First-principles data

Compound & System & Method & Remark & Result \\
\hline
the reaction Mo(NH2)Cl3* → Mo(NH2)Cl2* + Cl* on Mo/N-terminated β-Mo2N(001) & - & r2SCAN+rVV10//rev-vdW-DF2 & this method puts whole depositions too far uphill; may include the slab's own magnetism & energy change of the surface reaction, each species adsorbed on its own 0.38 eV \\
reaction Rh(Me-amd)* → Rh* + Me-amd* on Si-terminated MnP-type RhSi(011) (axes b < a < c) & Me-amd: N,N'-dimethylacetamidinate & rev-vdW-DF2 & this method puts whole depositions too far uphill & energy change of the surface reaction, each species adsorbed on its own 0.30 eV \\
Si0.5Ge0.5(100)-(2×1), with one H on each dimer atom & etch step F2(g) → F (on a further Si) + F (on the site's own Si and its neighbour Ge), with the surface's Si-Ge (the named bond) parted (the first reaction of F2 near the Si-Ge dimer bond of (*Ge)(*GeH)(*Si)SiH), at a site where one Si atom starts bonded to H at 1.49, Si at 2.36, Ge at 2.40, Ge at 2.45 Å, 1.22 nm² cell & HSE06-D3(BJ)//r2SCAN+rVV10 & not checked against measurements; one random arrangement of the alloy & product energy with respect to the separated reactants -5.74 eV \\
dissociation of adsorbed SiH3Cl into adsorbed SiH3 and Cl on the Si/Ti-terminated Ti5Si3(0001) surface & - & rev-vdW-DF2 & not checked against measurements; the program warned about an electronic state & energy change of the surface reaction, each species adsorbed on its own -1.52 eV \\
WI2(ads) → WI(ads) + I(ads) on the W(110) surface & - & optB88-vdW//rev-vdW-DF2 & this method puts whole depositions too far uphill; a bond is so stretched that an adsorbate may be little more than its pieces; a pose with a barely broken bond is lower & energy change of the surface reaction, each species adsorbed on its own 0.14 eV \\
the reaction CHCHCHCHCHCC* → CCHCHCHCHCC* + H* on Mo(110) & - & rev-vdW-DF2 & not checked against measurements & energy change of the surface reaction, each species adsorbed on its own -0.34 eV \\
reaction TiCpCl3* → Ti(cyclo[CCHCHCHCH])Cl3* + H* on Si-terminated TiSi(210) (axes b < c < a) & - & rev-vdW-DF2 & this method puts whole depositions too far uphill; a bond is so stretched that an adsorbate may be little more than its pieces & energy change of the surface reaction, each species adsorbed on its own -0.32 eV \\
clean Ge(001)-2×1 & reaction BH3(g) → BH2* + H* (dissociative adsorption) at the two atoms of one dimer (bare Ge and bare Ge), 2.56 nm² cell & r2SCAN+rVV10 & not checked against measurements; other bonds change too & E_rxn (product vs. separated reactants) -1.51 eV \\